Calculated properties

non-crystalline SiO2 with 4.1 surface OH groups per square nanometer, reaction [C2H3O2]* + Mo(MeCp)(CO)2(NO) → [C2H3O2]Mo(MeCp)(CO)(NO)* + CO (Mo(MeCp)(CO)2(NO) = dicarbonyl(methylcyclopentadienyl)(nitrosyl)molybdenum) at a full inhibitor layer of acetic acid (bound by AcOH + OH* → C2H3O2* + H2O; 3.4 per nm²), less one molecule per cell,, slab cell with a surface area of 1.45 nm² | r2SCAN+rVV10 (remark: not checked against measurements; one patch of a glass that a learned potential made; the slab has a lower form) | reaction energy from the separated reactants to the adsorbed products 0.84 eV
bare Mo(110), reaction C2H5O* → C2H5* + O* at a full inhibitor layer of ethanol (bound by EtOH → C2H5O* + ½ H2; 5.9 per nm²), 1.54 nm² cell | optB88-vdW//r2SCAN+rVV10 (remark: r2SCAN+rVV10 missed its lab check on layers' densities and losses; the products may lie far above their lowest places; the reference surface relaxed to a lower form) | heat of reaction at the DFT energy level (ΔE), to adsorbed products -0.61 eV
W (110), bare, reaction Hf(NMe2)4 → C8H23HfN4* + H* (by C-H scission; Hf(NMe2)4 = tetrakis(dimethylamido)hafnium) at a full inhibitor layer of pinacolborane (bound by HBpin → BC6H12O2* + ½ H2; 2.7 per nm²), slab cell with a surface area of 1.48 nm² | rev-vdW-DF2//r2SCAN+rVV10 (remark: not checked against measurements; a product has no bond to the surface, and might desorb) | reaction energy from the separated reactants to the adsorbed products 0.27 eV
bare TiN(100) slab, reaction RuO4 → RuO3* + O* at a full inhibitor layer of 3-hexyne (bound by hexyne → C6H9* + ½ H2; 2.8 per nm²), less one molecule per cell,, slab cell with a surface area of 1.78 nm² | optB88-vdW//r2SCAN+rVV10 (remark: not checked against measurements; its electronic state is in doubt; other bonds change too) | reaction energy from the separated reactants to the adsorbed products -7.49 eV
non-crystalline HfO2 with 6.7 surface OH groups per square nanometer, reaction Hf(NMe2)4 → HfC8H24N4(H)* (in which the surface's O-H bond parts, with what it took from the surface in brackets; Hf(NMe2)4 = tetrakis(dimethylamido)hafnium) at a full inhibitor layer of p-toluidine (bound by toluidine + OH* → C7H8N* + H2O; 4.2 per nm²), slab cell with a surface area of 1.19 nm² | ωB97M-V//r2SCAN+rVV10 (remark: not checked against measurements; a product has no bond to the surface, and might desorb; one patch of a glass that a learned potential made; other bonds change too) | reaction energy from the separated reactants to the adsorbed products 0.69 eV
a-Si3N4 slab terminated by NH2 (4.3 nm⁻²) and NH (4.3 nm⁻²), reaction N-H* + MoO2Cl2 → N-MoO2Cl* + HCl at a full inhibitor layer of octylphosphonic acid (bound by OctPO3H2 + NH2* → PC8H18O3* + NH3; 4.3 per nm²), slab cell with a surface area of 1.16 nm² | optB88-vdW//r2SCAN+rVV10 (remark: not checked against measurements; its edge-sharing tetrahedra may be unusually reactive; one patch of a glass that a learned potential made; other bonds change too; the slab has a lower form) | energy of the separated products relative to the separated reactants 0.73 eV
Ru (0001), bare, reaction C6H18NSi2* + H2 → SiMe3(NHSiMe3) + H* at a full inhibitor layer of hexamethyldisilazane (bound by SiMe3(NHSiMe3) → Si2C6H18N* + ½ H2; 1.9 per nm²), slab cell with a surface area of 1.57 nm² | r2SCAN+rVV10 (remark: this method missed its lab check on layers' densities and losses) | reaction energy from the separated reactants to the adsorbed products -0.52 eV | energy of the separated products relative to the separated reactants 0.58 eV | desorption energy of the gaseous by-product 1.10 eV
Cu (100), bare, reaction Ru(tmm)(CO)3 → Ru(tmm)(CO)2* + CO* (Ru(tmm)(CO)3 = tricarbonyl(trimethylenemethane)ruthenium), slab cell with a surface area of 1.01 nm² | rev-vdW-DF2//r2SCAN+rVV10 (remark: not checked against measurements) | energy of the adsorbed products relative to the separated reactants, with surface annealing -1.47 eV
amorphous Ta2O5 with 4.7 OH per nm² after the reaction O-H* + Mo(PhEt)2 → O-Mo(PhEt)(PhEt·H)*, reaction Mo(PhEt)(PhEt·H)* + H2 → MoH(PhEt)* + PhEt·H2, slab cell with a surface area of 1.27 nm² | r2SCAN+rVV10 (remark: not checked against measurements; one patch of a glass that a learned potential made; the precursor's own reaction is doubtful; the reference surface isn't in its lowest form; the slab has a lower form; the surface rearranged as it relaxed) | reaction energy from the separated reactants to the adsorbed products 0.13 eV | energy of the separated products relative to the separated reactants 0.31 eV | desorption energy of the gaseous by-product 0.18 eV
amorphous WO3 with 4.1 OH per nm² (a model of tungsten's native oxide), carrying the product of MoO2(acac)2 → MoO2(acac)* + acac*, reaction MoO2(acac)* + H2 → MoHO2* + Hacac, slab cell with a surface area of 1.46 nm² | ωB97M-V//r2SCAN+rVV10 (remark: not checked against measurements; a structure isn't fully relaxed; one patch of a glass that a learned potential made; the precursor's own reaction is doubtful) | energy of the separated products relative to the separated reactants 1.41 eV | desorption energy of the gaseous by-product 0.48 eV
Ru(0001) surface covered by disordered RuO2 with 3.8 OH/nm² (Ru native-oxide model), reaction Hf(NEtMe)4 → C12H31HfN4* + H* (by C-H scission; Hf(NEtMe)4 = tetrakis(ethylmethylamido)hafnium), slab cell with a surface area of 1.57 nm² | rev-vdW-DF2//r2SCAN+rVV10 (remark: not checked against measurements; its electronic state is in doubt; one patch of a glass that a learned potential made) | reaction energy from the separated reactants to the adsorbed products -2.14 eV
amorphous MoO3, OH coverage 4.1 nm⁻² (native MoOx model), reaction [C5H5N]* + Ru(tmm)(CO)3 → [C5H5N]Ru(tmm)(CO)2* + CO (Ru(tmm)(CO)3 = tricarbonyl(trimethylenemethane)ruthenium) at a full inhibitor layer of pyridine (bound by pyridine → C5H4N* + H*; 2.0 per nm²), less one molecule per cell,, slab cell with a surface area of 1.46 nm² | HSE06-D3(BJ)//r2SCAN+rVV10 (remark: not checked against measurements; a structure isn't fully relaxed; one patch of a glass that a learned potential made) | energy of the separated products relative to the separated reactants 1.57 eV
bare cubic TaN(100), distorted, reaction Ru(dmbd)(CO)3 → C9H9O3Ru* + H* (by C-H scission, with the H going to the surface's N; Ru(dmbd)(CO)3 = tricarbonyl(2,3-dimethylbutadiene)ruthenium), slab cell with a surface area of 1.54 nm² | rev-vdW-DF2//r2SCAN+rVV10 (remark: not checked against measurements; a structure isn't fully relaxed; its electronic state is in doubt; the ideal slab's distortion is peculiar to this cell) | reaction energy from the separated reactants to the adsorbed products -1.95 eV
non-crystalline Al2O3 with 7.2 surface OH groups per square nanometer, reaction MoCl5 → MoCl4* + Cl* at a full inhibitor layer of phenylphosphonic acid (bound by PhPO3H2 + OH* → PC6H6O3* + H2O; 3.6 per nm²), slab cell with a surface area of 1.11 nm² | HSE06-D3(BJ)//r2SCAN+rVV10 (remark: not checked against measurements; one patch of a glass that a learned potential made; the slab has a lower form) | reaction energy from the separated reactants to the adsorbed products 0.75 eV